Computed values

hybrid DFT (HSE06) run on Ru2CuAl3 (No. 129), neutral interstitial boron, 24-atom supercell, referenced to the pure elements (remark: doubtful: it includes the strain energy of another functional's geometry) finished: defect formation enthalpy ΔH_f = 3.4 eV
DFT (LDA) run on Ga7AlTe3Se5 (P3m1), Cl substituting for Se (site 4 of 5), 6.67% Cl (remark: doubtful) finished: net magnetic moment of the simulation cell (spin only) = 0.003 μB, maximum spin magnetic moment on a single atom = 0.000 μB
DFT (r2SCAN) run on ZnGa2O4 (Imma), neutral Ga vacancy (4-fold site), 28-atom cell, from the pure elements finished: defect formation enthalpy ΔH_f = 8.9 eV
PET-OMAD-S (machine-learned potential) run on Cu3In (I4/mmm), Au substituting for Cu (site 2 of 2), 1 in 24 finished: ΔE_sub = -0.2 eV